First-principles data

Within binary-encounter-Bethe (BEB) theory on G0W0 levels//ωB97X-D3(BJ), gaseous AlMe(OMe)2 (name: dimethoxo(methyl)aluminium) (remark: not checked against measurements) is found to have a position of the maximum in the electron ionisation cross-section of 77 eV.
Zn2SnO4 (P4122) with 25% W substitution for Sn (3.1×10²¹ cm⁻³) (non-SOC calculation, ordered array of neutral impurities, host at its undoped r2SCAN lattice constants) was studied in LAK on r2SCAN geometries (remark: not checked against measurements; dopant states pin the Fermi level, so the carrier count is an estimate), where its conduction-band velocity normalised to the undoped value, after correction for supercell folding, at the energy to which one electron per dopant would fill the band equals 0.97, its fraction of spectral weight remaining in the unfolded conduction band at the one-electron-per-dopant filling level equals 88 %, its W character of the CB (at E_F for 1 e⁻ per dopant) equals 4.2 % and its replaced-atom character of the undoped conduction band at the energy corresponding to a filling of one electron per dopant equals 5.7 %.